First-principles data

Crystal	Space group	Theory	Result
Ca₃Co₂O₆	C2/c	r2SCAN+U	elastic constant (C46) -9.0 GPa
ordered K₂.₇₅Li₀.₂₅MnO₄	I-42m	HSE	calculated least direct gap 3.82 eV
ordered ZrFeIrGa₀.₅Al₀.₅	P-4m2	r²SCAN	Neel temperature 601 K; mean field temperature 729 K; Curie Weiss temperature -480 K; magnon bandwidth 234 meV; fastest magnon speed 71 km/s
La₃Ni₂As₂N₃	I4/mmm	r²SCAN	reflectance (450 nm) 32 %; reflectance (550 nm) 31 %; reflectance (633 nm) 31 %; reflectance (650 nm) 30 %
YCr₂SiC	Cmcm	r²SCAN	electrons per atom (filled shells, Y 4d) 2.0; electrons per atom (filled shells, Cr 3d) 5.0; band centre from the Fermi level (filled shells, Cr 3d) -2.40 eV; electrons per atom (filled shells, Si 3p) 3.1; band centre from the Fermi level (filled shells, Si 3p) -3.21 eV; electrons per atom (filled shells, C 2p) 3.2
AgAuF₇	Pnma	r²SCAN	volume 15.5 Å³ per atom
Cd2TiO4	Fd-3m	r²SCAN	volume 13.0 Å³ per atom
Na3US4	P2/c	r²SCAN	electron density of states mass 19 m_e; effective density of conduction states at 300 K 2.1e+21 per cm³; distance to the next conduction band of its spin 0.00 eV; hole density of states mass 27 m_e; effective density of valence states at 300 K 3.6e+21 per cm³; distance to the next valence band of its spin 0.00 eV
Y₃P₂Se	P-3m1	r²SCAN	colour CIELAB (L*) 56; colour CIELAB (a*) -5; colour CIELAB (b*) -5; colour CIELAB (C*) 7
NbRu₂Pt	P4/mmm	r²SCAN	elastic constant (C11) 470 GPa; elastic constant (C12) 186 GPa; elastic constant (C13) 221 GPa; elastic constant (C33) 425 GPa; elastic constant (C44) 222 GPa; elastic constant (C66) 203 GPa
Hf₄Rh₃Cu	I4/mmm	r²SCAN	mean Bader charge (Hf) 1.56 e; mean Bader charge (Rh) -1.78 e; mean Bader charge (Cu) -0.89 e
SrBi₂S₄	Pnma	r2SCAN+rVV10 shifted to the HSE06 gap	refractive index at 589 nm (along a) 3.40; refractive index at 589 nm (along b) 3.46; refractive index at 589 nm (along c) 3.64
La₆Ru₂N	P2₁/c	r²SCAN	mean Bader basin volume (La) 27.2 Å³; mean Bader basin volume (Ru) 33.0 Å³; mean Bader basin volume (N) 15.1 Å³
Cs2LiMnO4	Cmc21	r2SCAN+U	elastic constant (C44) 6.5 GPa; elastic constant (C55) 8.0 GPa; elastic constant (C66) 11.4 GPa
Rh₂SnSb	P2₁/m	r²SCAN	volume 18.6 Å³ per atom
Sc₂PtCu	P4/mmm	r²SCAN	wavelength (dip in reflectance) 410 nm; reflectance (dip in reflectance) 25 %